[RPBE + harmonic transition-state theory on rescaled r2SCAN geometries and vibrations] cubic intermetallic AuAl₂ (space group Fm3̄m), interstitial hydrogen (Hᵢ) diffusion, no tunneling (remark: not checked against measurements; rough, as the barrier is comparable to kT): log10 of the diffusivity in m²/s (100 °C) = -8.0, log10 of the diffusivity in m²/s (400 °C) = -7.8, log10 of the diffusivity in m²/s (800 °C) = -7.8, activation energy of diffusion (Arrhenius slope at 400 °C) = 0.03 eV, log10 of the diffusion prefactor D0 in m²/s (400 °C) = -7.6
[RPBE + harmonic transition-state theory on rescaled r2SCAN geometries and vibrations] Ti (space group P63/mmc), F migration by the interstitial mechanism, in the fastest direction, nearly isotropic (remark: not checked against measurements): log10 of the diffusivity in m²/s (100 °C) = -22.6, log10 of the diffusivity in m²/s (400 °C) = -15.3, log10 of the diffusivity in m²/s (800 °C) = -11.8, activation energy of diffusion (Arrhenius slope at 400 °C) = 1.24 eV, log10 of the diffusion prefactor D0 in m²/s (400 °C) = -6.0
[PBEsol + harmonic transition-state theory on rescaled r2SCAN geometries and vibrations] hexagonal tantalum nitride TaN (space group P6̄m2), interstitial boron (Bᵢ) diffusion, at rest B takes a site of N and pushes that atom out, in the slowest direction, along [001] (remark: not checked against measurements; the path seems to pass a lower site, so the real barrier is higher; most of the impurity would be trapped at vacancies, so a measured diffusivity would be lower; reaching this path from the most stable site may cost more): log10 of the diffusivity in m²/s (100 °C) = -48.5, log10 of the diffusivity in m²/s (400 °C) = -29.5, log10 of the diffusivity in m²/s (800 °C) = -20.7, activation energy of diffusion (Arrhenius slope at 400 °C) = 3.15 eV, log10 of the diffusion prefactor D0 in m²/s (400 °C) = -5.9
[r2SCAN + harmonic transition-state theory] cubic Pt (space group Fm3̄m), interstitial oxygen (Oᵢ) diffusion (remark: this method missed its lab check on diffusivities; run without spin, though r2SCAN would give the crystal moments; most of the impurity would be trapped at vacancies, so a measured diffusivity would be lower): log10 of the diffusivity in m²/s (100 °C) = -28.2, log10 of the diffusivity in m²/s (400 °C) = -18.3, log10 of the diffusivity in m²/s (800 °C) = -13.6, activation energy of diffusion (Arrhenius slope at 400 °C) = 1.65 eV, log10 of the diffusion prefactor D0 in m²/s (400 °C) = -5.9
[RPBE + harmonic transition-state theory on rescaled r2SCAN geometries and vibrations] CuAl2 (space group I4/mcm), He migration by the interstitial mechanism, in the slowest direction, within the (001) plane (remark: not checked against measurements; most of the impurity would be trapped at vacancies, so a measured diffusivity would be lower): log10 of the diffusivity in m²/s (100 °C) = -19.6, log10 of the diffusivity in m²/s (400 °C) = -13.6, log10 of the diffusivity in m²/s (800 °C) = -10.8, activation energy of diffusion (Arrhenius slope at 400 °C) = 1.00 eV, log10 of the diffusion prefactor D0 in m²/s (400 °C) = -6.1
[RPBE + harmonic transition-state theory on rescaled r2SCAN geometries and vibrations] cubic intermetallic OsAl (space group Pm3̄m), interstitial chlorine (Clᵢ) diffusion (remark: not checked against measurements; the small cell strains the saddle, raising its energy; the barrier differs much at the rougher settings that chose the path; most of the impurity would be trapped at vacancies, so a measured diffusivity would be lower): log10 of the diffusivity in m²/s (100 °C) = -16.9, log10 of the diffusivity in m²/s (400 °C) = -12.2, log10 of the diffusivity in m²/s (800 °C) = -10.0, activation energy of diffusion (Arrhenius slope at 400 °C) = 0.78 eV, log10 of the diffusion prefactor D0 in m²/s (400 °C) = -6.4
[PBEsol + harmonic transition-state theory on rescaled r2SCAN geometries and vibrations] Ru2Al3 (space group I4/mmm), F migration by the interstitial mechanism, in the fastest direction, within the (001) plane (remark: not checked against measurements; the barrier differs much at the rougher settings that chose the path; most of the impurity would be trapped at vacancies, so a measured diffusivity would be lower): log10 of the diffusivity in m²/s (100 °C) = -15.1, log10 of the diffusivity in m²/s (400 °C) = -11.7, log10 of the diffusivity in m²/s (800 °C) = -10.1, activation energy of diffusion (Arrhenius slope at 400 °C) = 0.57 eV, log10 of the diffusion prefactor D0 in m²/s (400 °C) = -7.4
[RPBE + harmonic transition-state theory on rescaled r2SCAN geometries and vibrations] single O atom inserted into amorphous Ta₄N₅, mean over cells, no tunneling (remark: not checked against measurements; a most stable site has a host atom moved to another place, and a lower one may have been missed; a lower path may have been missed; for H in metallic glasses such barriers are mostly above the measured ones; a learned potential made the glass; may be off by several orders of magnitude): log10 of the diffusivity in m²/s (25 °C) = -58.3, log10 of the diffusivity in m²/s (100 °C) = -47.9, log10 of the diffusivity in m²/s (400 °C) = -29.6
[RPBE + harmonic transition-state theory on rescaled r2SCAN geometries and vibrations] cubic intermetallic CoAl (space group Pm3̄m), interstitial sulfur (Sᵢ) diffusion (remark: not checked against measurements; run without spin, though r2SCAN would give the crystal moments; the small cell strains the interstitial, raising its energy; the small cell strains the saddle, raising its energy; most of the impurity would be trapped at vacancies, so a measured diffusivity would be lower): log10 of the diffusivity in m²/s (100 °C) = -14.1, log10 of the diffusivity in m²/s (400 °C) = -10.9, log10 of the diffusivity in m²/s (800 °C) = -9.4, activation energy of diffusion (Arrhenius slope at 400 °C) = 0.54 eV, log10 of the diffusion prefactor D0 in m²/s (400 °C) = -6.9
[PBEsol + harmonic transition-state theory on rescaled r2SCAN geometries and vibrations] hexagonal niobium nitride NbN (space group P6̄m2), interstitial hydrogen (Hᵢ) diffusion, no tunneling, in the fastest direction, along [001] (remark: not checked against measurements): log10 of the diffusivity in m²/s (100 °C) = -21.5, log10 of the diffusivity in m²/s (400 °C) = -14.3, log10 of the diffusivity in m²/s (800 °C) = -10.9, activation energy of diffusion (Arrhenius slope at 400 °C) = 1.21 eV, log10 of the diffusion prefactor D0 in m²/s (400 °C) = -5.2
[r2SCAN+rVV10 + harmonic transition-state theory on rescaled r2SCAN geometries and vibrations] orthorhombic titanium silicide TiSi₂ (space group Fddd), interstitial helium (Heᵢ) diffusion, with a the shortest axis and c the longest, in the slowest direction, along [010] (remark: not checked against measurements; most of the impurity would be trapped at vacancies, so a measured diffusivity would be lower): log10 of the diffusivity in m²/s (100 °C) = -10.0, log10 of the diffusivity in m²/s (400 °C) = -8.6, log10 of the diffusivity in m²/s (800 °C) = -8.0, activation energy of diffusion (Arrhenius slope at 400 °C) = 0.22 eV, log10 of the diffusion prefactor D0 in m²/s (400 °C) = -6.9
[RPBE + harmonic transition-state theory on rescaled r2SCAN geometries and vibrations] cubic Mo (space group Im3̄m), interstitial argon (Arᵢ) diffusion (remark: not checked against measurements; most of the impurity would be trapped at vacancies, so a measured diffusivity would be lower): log10 of the diffusivity in m²/s (100 °C) = -9.5, log10 of the diffusivity in m²/s (400 °C) = -8.5, log10 of the diffusivity in m²/s (800 °C) = -8.0, activation energy of diffusion (Arrhenius slope at 400 °C) = 0.17 eV, log10 of the diffusion prefactor D0 in m²/s (400 °C) = -7.2
[r2SCAN + harmonic transition-state theory] TiAlN2 (space group I41/amd), F migration by the interstitial mechanism, at rest F takes a site of N and pushes that atom out, in the slowest direction, within the (001) plane (remark: not checked against measurements; most of the impurity would be trapped at vacancies, so a measured diffusivity would be lower; reaching this path from the most stable site may cost more): log10 of the diffusivity in m²/s (100 °C) = -20.0, log10 of the diffusivity in m²/s (400 °C) = -14.4, log10 of the diffusivity in m²/s (800 °C) = -11.7, activation energy of diffusion (Arrhenius slope at 400 °C) = 0.94 eV, log10 of the diffusion prefactor D0 in m²/s (400 °C) = -7.3
[PBEsol + harmonic transition-state theory on rescaled r2SCAN geometries and vibrations] Hf (space group P63/mmc), H migration by the interstitial mechanism, no tunneling, in the slowest direction, nearly isotropic (remark: the same calculation in r2SCAN missed its lab check on activation energies): log10 of the diffusivity in m²/s (100 °C) = -12.8, log10 of the diffusivity in m²/s (400 °C) = -9.9, log10 of the diffusivity in m²/s (800 °C) = -8.6, activation energy of diffusion (Arrhenius slope at 400 °C) = 0.48 eV, log10 of the diffusion prefactor D0 in m²/s (400 °C) = -6.3
[PBEsol + harmonic transition-state theory on rescaled RPBE geometries and vibrations] hexagonal Co (space group P6₃/mmc), interstitial hydrogen (Hᵢ) diffusion, ferromagnetic, no tunneling, in the fastest direction, nearly isotropic (remark: the same calculation in RPBE missed its lab check on activation energies): log10 of the diffusivity in m²/s (100 °C) = -15.1, log10 of the diffusivity in m²/s (400 °C) = -11.1, log10 of the diffusivity in m²/s (800 °C) = -9.3, activation energy of diffusion (Arrhenius slope at 400 °C) = 0.66 eV, log10 of the diffusion prefactor D0 in m²/s (400 °C) = -6.1
[RPBE + harmonic transition-state theory on rescaled r2SCAN geometries and vibrations] an extra O atom in amorphous WN, mean over cells, no tunneling (remark: not checked against measurements; the glass itself settled at a site, which makes this unsure; one hop may have a higher saddle; an unconverged hop may be higher; mostly host atoms move at a saddle, so the prefactor is poor; leaves out a cell with no converged saddle; for H in metallic glasses such barriers are mostly above the measured ones; a learned potential made the glass; may be off by several orders of magnitude): log10 of the diffusivity in m²/s (25 °C) = -40.8, log10 of the diffusivity in m²/s (100 °C) = -34.0, log10 of the diffusivity in m²/s (400 °C) = -21.8
[r2SCAN + harmonic transition-state theory] cubic hafnium carbide HfC (space group Fm3̄m), interstitial hydrogen (Hᵢ) diffusion, no tunneling (remark: not checked against measurements; most of the impurity would be trapped at vacancies, so a measured diffusivity would be lower): log10 of the diffusivity in m²/s (100 °C) = -15.1, log10 of the diffusivity in m²/s (400 °C) = -11.5, log10 of the diffusivity in m²/s (800 °C) = -9.7, activation energy of diffusion (Arrhenius slope at 400 °C) = 0.62 eV, log10 of the diffusion prefactor D0 in m²/s (400 °C) = -6.9
[RPBE + harmonic transition-state theory on rescaled r2SCAN geometries and vibrations] cubic intermetallic RuAl (space group Pm3̄m), interstitial phosphorus (Pᵢ) diffusion (remark: not checked against measurements; most of the impurity would be trapped at vacancies, so a measured diffusivity would be lower): log10 of the diffusivity in m²/s (100 °C) = -10.9, log10 of the diffusivity in m²/s (400 °C) = -8.9, log10 of the diffusivity in m²/s (800 °C) = -7.9, activation energy of diffusion (Arrhenius slope at 400 °C) = 0.34 eV, log10 of the diffusion prefactor D0 in m²/s (400 °C) = -6.4
[r2SCAN+rVV10 + harmonic transition-state theory on rescaled r2SCAN geometries and vibrations] cubic intermetallic Al₃Sc (space group Pm3̄m), interstitial phosphorus (Pᵢ) diffusion (remark: not checked against measurements; most of the impurity would be trapped at vacancies, so a measured diffusivity would be lower): log10 of the diffusivity in m²/s (100 °C) = -32.3, log10 of the diffusivity in m²/s (400 °C) = -20.8, log10 of the diffusivity in m²/s (800 °C) = -15.5, activation energy of diffusion (Arrhenius slope at 400 °C) = 1.90 eV, log10 of the diffusion prefactor D0 in m²/s (400 °C) = -6.6
[RPBE + harmonic transition-state theory on rescaled r2SCAN geometries and vibrations] cubic Rh (space group Fm3̄m), interstitial iodine (Iᵢ) diffusion, on the way I takes a site of Rh and pushes that atom out (remark: not checked against measurements; the small cell strains the interstitial, raising its energy; the small cell strains the saddle, raising its energy; one saddle of the network is mostly a move of host atoms, with an assumed prefactor; the barrier differs much at the rougher settings that chose the path; most of the impurity would be trapped at vacancies, so a measured diffusivity would be lower): log10 of the diffusivity in m²/s (100 °C) = -16.5, log10 of the diffusivity in m²/s (400 °C) = -12.0, log10 of the diffusivity in m²/s (800 °C) = -10.0, activation energy of diffusion (Arrhenius slope at 400 °C) = 0.74 eV, log10 of the diffusion prefactor D0 in m²/s (400 °C) = -6.5
[RPBE + harmonic transition-state theory on rescaled r2SCAN geometries and vibrations] cubic Al (space group Fm3̄m), interstitial hydrogen (Hᵢ) diffusion, no tunneling (remark: the same calculation in r2SCAN missed its lab check on activation energies): log10 of the diffusivity in m²/s (100 °C) = -8.6, log10 of the diffusivity in m²/s (400 °C) = -7.6, log10 of the diffusivity in m²/s (800 °C) = -7.2, activation energy of diffusion (Arrhenius slope at 400 °C) = 0.16 eV, log10 of the diffusion prefactor D0 in m²/s (400 °C) = -6.4
[r2SCAN + harmonic transition-state theory] orthorhombic iridium silicide IrSi (space group Pnma), interstitial oxygen (Oᵢ) diffusion, in the slowest direction, along [100] (remark: not checked against measurements; one hop wasn't confirmed by a DFT saddle, so a barrier may be higher; most of the impurity would be trapped at vacancies, so a measured diffusivity would be lower): log10 of the diffusivity in m²/s (100 °C) = -20.9, log10 of the diffusivity in m²/s (400 °C) = -14.4, log10 of the diffusivity in m²/s (800 °C) = -11.5, activation energy of diffusion (Arrhenius slope at 400 °C) = 1.07 eV, log10 of the diffusion prefactor D0 in m²/s (400 °C) = -6.5
[r2SCAN + harmonic transition-state theory] cubic intermetallic PtAl₂ (space group Fm3̄m), interstitial fluorine (Fᵢ) diffusion (remark: not checked against measurements; a lower, broken-up form of the interstitial isn't counted; one hop wasn't confirmed by a DFT saddle, so a barrier may be higher; in at least one functional the barrier is too small to resolve): log10 of the diffusivity in m²/s (100 °C) = -11.2, log10 of the diffusivity in m²/s (400 °C) = -9.5, log10 of the diffusivity in m²/s (800 °C) = -8.7, activation energy of diffusion (Arrhenius slope at 400 °C) = 0.29 eV, log10 of the diffusion prefactor D0 in m²/s (400 °C) = -7.3
[PBEsol + harmonic transition-state theory on rescaled r2SCAN geometries and vibrations] orthorhombic nickel silicide NiSi (space group Pnma), interstitial hydrogen (Hᵢ) diffusion, no tunneling, in the slowest direction, along [100] (remark: not checked against measurements): log10 of the diffusivity in m²/s (100 °C) = -12.1, log10 of the diffusivity in m²/s (400 °C) = -9.3, log10 of the diffusivity in m²/s (800 °C) = -8.1, activation energy of diffusion (Arrhenius slope at 400 °C) = 0.44 eV, log10 of the diffusion prefactor D0 in m²/s (400 °C) = -6.0